DFT results

According to HSE06 ΔSCF on r2SCAN geometries, a Ga atom (with a share of the trapped electrons; neighbours O at 1.89, 1.90, 1.95 and 2.19 Å; nearest metal Zn at 2.60 Å; 3.64 Å from the defect) at an O vacancy holding one H (charge -1; as H on metal; the missing O was bonded to 2 In and 2 Zn; nearest metals Zn at 1.8 Å, In at 2.1 Å, Zn at 2.1 Å, In at 2.4 Å and Ga at 3.3 Å) in a-InGaZnO<sub>4</sub> (cooling rate 270 K/ps) (remark: not checked against measurements; a learned potential made the glass; it may ionize in a larger cell; metals trap two of the electrons, and in HSE06 such forms are almost never as stable as charge +1; without the cell's charged background, about 0.2 eV higher per unit of positive charge) has a core-level Ga 2p binding-energy shift (relative to its element's mean in the defect-free film) of -0.75 eV. According to rev-vdW-DF2, solid Zr(C6H10NO2)2(OtBu)2 (C6H10NO2 has SMILES CC([O-])=CC(=O)N(C)C) (molecular crystal, space group C2/c, 2 formula units per primitive cell, hypothetical packing copied from the Ti analogue) (remark: this method missed its lab check on differences between like compounds; probably too high, as the crystal has no thermal expansion or disorder) has a sublimation entropy at 298 K and 1 bar of 322 J/(mol K). At the HSE06 on r2SCAN+rVV10 geometries level, a free-standing (100) film of 2 cation layers cut from non-polar orthorhombic (Pbcn) ZrO2 (indexed on a 5.0 × 5.6 × 5.2 Å cell, bare) (remark: not checked against measurements) shows an energy of the crystal that it was cut from relative to the bulk monoclinic (P21/c) phase of 112.1 meV per cation. At the r2SCAN+rVV10 level, atomic Cl adsorbed on Ge(100)-(2×1), with one Cl on each dimer atom (coverage 0.78 per nm²) (remark: a self-trapped state could be lower; the gap nearly closes, so it's sensitive to the cell and method; a bond of the surface opens) shows a shortest bond from adsorbate Cl to surface Ge of 2.15 Å. At the ωB97M(2)//PBE0-D3(BJ) level, the gas-phase reaction ZrCp2(OH)2 → ZrCp2(OH) + OH (remark: not checked against measurements) shows a bond dissociation enthalpy at 298 K of 444.7 kJ/mol. At the rev-vdW-DF2//r2SCAN+rVV10 level, the reaction F* + HfCl4 → Cl* + HfFCl3 on amorphous Si3N4 with 4.3 F and 4.3 NH per nm² (1.16 nm² cell) (remark: not checked against measurements; its edge-sharing tetrahedra may be unusually reactive; one patch of a glass that a learned potential made; the slab has a lower form) shows a reaction energy (from the separated reactants to the adsorbed products) of -0.48 eV, a reaction energy (from the separated reactants to the separated products) of 0.28 eV and a desorption energy of the gaseous product of 0.76 eV. According to HSE06 + Boltzmann transport with a constant mean free path, hexagonal CaHgSn (space group P6<sub>3</sub>mc, #186) (r2SCAN structure) (remark: not checked against measurements) has a transverse orbital magnetoresistance Δρ/ρ (averaged over three axes, with field times mean free path at 100 T nm) of 5.5 %, a transverse orbital magnetoresistance Δρ/ρ (averaged over three axes, with field times mean free path at 1000 T nm) of 170 %, a longitudinal orbital magnetoresistance Δρ/ρ (averaged over three axes, with field times mean free path at 100 T nm) of 1.8 % and a longitudinal orbital magnetoresistance Δρ/ρ (averaged over three axes, with field times mean free path at 1000 T nm) of 15 %. According to r2SCAN (VASP), Zn substituting for Ga at the (111) coherent twin boundary in cubic GaP (space group F-43m, #216) (a rotation twin, charge -1, relative to its site in the bulk on the polar fault's lower-energy side) (remark: not checked against measurements; uncertain by about 0.005 eV from the potential step across the fault) has a site energy (1.2 Å from the fault's middle towards the anion face, in hexagonal stacking) of 0.003 eV, a site energy (2.0 Å from the fault's middle towards the cation face, in cubic stacking) of 0.011 eV, a site energy (4.3 Å from the fault's middle towards the anion face, in cubic stacking) of 0.002 eV, a site energy (5.1 Å from the fault's middle towards the cation face, in cubic stacking) of 0.001 eV and a site energy (7.5 Å from the fault's middle towards the anion face, in cubic stacking) of 0.002 eV. According to RPBE//rev-vdW-DF2, the (111) surface of Ni2Si (space group Pnma) (outer planes as cut: Ni/Ni/Ni/Ni at depths of 0.0/0.2/0.3/0.4 Å, axes: 5.0 × 3.7 × 7.0 Å) (remark: not checked against measurements) has a surface energy (at mid-range chemical potentials) of 2.11 J/m2. According to r2SCAN with semicore states, an O atom (bonded to 1 Ga and 3 Zn at 1.87 to 2.18 Å) in amorphous In-Ga-Zn-O (In:Ga:Zn = 1:1:2) (defect-free, quenched sample 4) (remark: such values missed their lab check; a learned potential made the glass; the sign means little, as η is near 1) has a quadrupole coupling C_Q of ¹⁷O of 3.58 MHz. According to r²SCAN, an O atom (bonded to 3 In; 3.82 Å from the defect) at an O vacancy holding two H (charge +2; as one H on metal and a hydroxyl; the missing O was bonded to 2 In and 2 Ga; nearest metals Ga at 2.0 Å, In at 2.2 Å, Ga at 2.2 Å, In at 2.7 Å and Ga at 3.4 Å) in amorphous In-Ga oxide (In:Ga = 3:1) (remark: such values missed their lab check; a learned potential made the glass) has a quadrupole coupling C_Q of ¹⁷O of 5.83 MHz and a field-gradient asymmetry η of 0.36. According to r²SCAN, monoclinic (P21/c) HfO2 with Mg on 3.12% of the cation sites and compensating vacancies on 1.56% of the O sites (clamped to the polar phase's (111) plane at +2% biaxial strain, in its own lowest orientation, one quasi-random Hf31MgO63 cell) (remark: not checked against measurements) has a mean static permittivity (at fixed strain) of 18.4, a static permittivity normal to the film (at fixed strain, with its long axis at about 55° to the film's normal, its twofold axis at about 55° to the film's normal and the normal within its obtuse angle) of 19.5, a mean optical permittivity of 4.61, a lowest principal static permittivity (at fixed strain) of 15.3, a middle principal static permittivity (at fixed strain) of 19.7 and a highest principal static permittivity (at fixed strain) of 20.2. At the r²SCAN level, Cl on C's site next to interstitial O in 4H-SiC (space group P63mc) (4H polytype, charge +1, on the C site with 4 Si at 1.89 Å, atom: Cl with 2 Si at 2.04 to 2.10 Å and 1 O at 2.23 Å, part of the defect) shows a Bader charge of Cl (ground state) of -0.92 e. At the rev-vdW-DF2 on r2SCAN+rVV10 geometries level, one Au atom on free-standing monolayer 1H-WS2 with a vacancy of one W and three of its S neighbours (cut from the upper face) (remark: not checked against measurements; leaving the opening costs more) shows a barrier to pass through the sheet from its deepest site of 0.57 eV. According to DD-r2SCAN, a Cl interstitial adjacent to a lattice vacancy in diamond cubic Si (net spin 0 μB at charge +1 and 1 μB at charge 0) (remark: may be a broken-symmetry spin state; such values missed their lab check) has a vertical emission energy if radiative (electron capture at charge +1) of 0.35 eV, a vertical photoionization energy (electron release from charge 0) of 0.67 eV, a vertical emission energy if radiative (hole capture at charge 0) of 0.48 eV and a vertical photoionization energy (hole release from charge +1) of 0.80 eV. According to transition-state theory on HSE06-D3(BJ)//r2SCAN+rVV10, the reaction [C2H3O2]* + MoO2Cl2 → Cl* + [C2H3O2]MoO2Cl at a full inhibitor layer of acetic acid (bound by AcOH + OH* → C2H3O2* + H2O; 3.4 per nm²), less one molecule per cell, on OH-terminated amorphous SiO<sub>2</sub> (4.1 OH nm⁻²) (1.45 nm² cell, gas at 10 Pa) (remark: not checked against measurements; one patch of a glass that a learned potential made; the slab has a lower form; with estimated vibrations) has a log10 of the rate constant of the reaction from the adsorbed state in s⁻¹ (400 °C) of 1.4. According to optB88-vdW//r2SCAN+rVV10, the reaction HfCl4 → HfCl3* + Cl* at a full inhibitor layer of trimethoxy(propyl)silane (bound by Si(nPr)(OMe)3 → SiC6H15O3* + ½ H2; 1.8 per nm²) on bare Pt(111) surface (1.67 nm² cell) (remark: not checked against measurements; the top may be a constrained point on the way into the layer) has a transition-state energy (relative to the separated reactants) of -0.68 eV and a shift of the transition-state energy by the inhibitor (inhibited less uninhibited surface, each at its best site) of 0.55 eV. At the optB86b-vdW level, a parallel bilayer of SnSe2 on HfSe2 in AbC AbC stacking (sites lettered from the bottom, anions in capitals, strained to a common lattice) (remark: not checked against measurements; sensitive to the choice of valence shells) shows an interlayer spacing between the facing atomic planes of 3.024 Å. According to LDA, polar orthorhombic (Pca21) HfO2 with Zr on 50% of the cation sites, with the dopants filling adjacent cation planes in turn, normal to the polar phase's b axis (stress-free, Hf16Zr16O64 cell, uniform polarization reversal with oxygen crossing the cation planes, through Pbcm) (remark: the same calculation in r2SCAN+rVV10 missed its lab check; real films switch at far lower fields) has an intrinsic coercive field from the path's steepest slope (forward) of 16.2 MV/cm and an intrinsic coercive field from the path's steepest slope (backward) of 16.2 MV/cm. At the binary-encounter-Bethe (BEB) theory on Hartree-Fock orbitals with an ωB97M-V threshold level, gaseous BOF2 (name: difluorooxoboron) (remark: not checked against measurements) shows a total electron-impact ionization cross section at 200 eV of 4.01 Å², a total electron-impact ionization cross section at 500 eV of 2.70 Å² and a total electron-impact ionization cross section at 1000 eV of 1.73 Å². According to r2SCAN+rVV10, rutile TiO<sub>2</sub> with 2 Al_Ti and 1 V_O per 8-f.u. cell (lowest arrangement found, (110) film strained 50% of the way to the lattice of IrO2, space group Cm) (remark: not checked against measurements) has a mean bond length of Al of 1.885 Å, a shortest bond of Al of 1.796 Å, an effective coordination number of Al of 5.5, a largest displacement of Al from its ideal site of 0.31 Å, a mean bond length of Ti of 1.935 Å and a shortest bond of Ti of 1.768 Å. According to optB88-vdW//rev-vdW-DF2, the reaction Si2* → 2 Si* on Si-terminated IrSi(011) (axes b < a < c) (remark: the same calculation in rev-vdW-DF2 missed its lab check) has an activation barrier from the adsorbed reactant of 0.16 eV. According to harmonic transition-state theory on r2SCAN+rVV10//rev-vdW-DF2, the cleavage of HCl* to Cl* + H* on Mo(110) with a preadsorbed O adlayer of areal density 10.7 nm⁻² (1.12 nm² cell) (remark: the same calculation in rev-vdW-DF2 missed its lab check on clean surfaces' barriers; an adsorbed state may be short-lived; the layer has a lower arrangement that the search missed; the saddle is mainly another motion than the bond's breaking) has a log10 of the forward rate constant in s⁻¹ (200 °C) of 9.5, a log10 of the forward rate constant in s⁻¹ (300 °C) of 10.0 and a log10 of the forward rate constant in s⁻¹ (400 °C) of 10.5. At the TASK on r2SCAN geometries level, zinc-blende SiC (3C, F-43m) with 3.7% Al substitution on the Si sublattice (1.8×10²¹ dopants/cm³) (periodic array of neutral dopants, at the undoped r2SCAN lattice, no spin-orbit coupling) (remark: the same calculation in HSE06 missed its lab check) shows an optical effective mass (undoped host with as many holes in rigid bands) of 0.679 m_e and a unscreened plasma energy (undoped host with as many holes in rigid bands) of 1.91 eV.